Computed values

diamond (carbon), Al substitutional next to a Mg substitutional, charge +1, spin 1, about C3v symmetry, nucleus: C with 4 C at 1.53 to 1.54 Å, 2.39 Å from the atom with the most spin, mean of 6 alike / PBEsol on HSE06 geometries / isotropic HFCC for ¹³C 9.50 MHz / ¹³C anisotropic hyperfine parameter b (A∥ = a + 2b) 2.25 MHz / ∫(ρ↑ − ρ↓) dV over the atom's Voronoi cell 0.033 electrons
4H-carborundum (P6_3mc), C-site Cl next to Si-site vanadium, 4H polytype, charge 0, spin 1, on the quasi-cubic site of C and the quasi-cubic site of Si, about Cs symmetry, nucleus: C with 4 Si at 1.87 to 1.89 Å, 4.04 Å from the atom with the most spin, mean of 4 alike / r²SCAN on HSE06 geometries (remark: in a test radical the isotropic part was over 25% off the all-electron value) / isotropic HFCC for ¹³C 3.87 MHz / ¹³C anisotropic hyperfine parameter b (A∥ = a + 2b) 0.50 MHz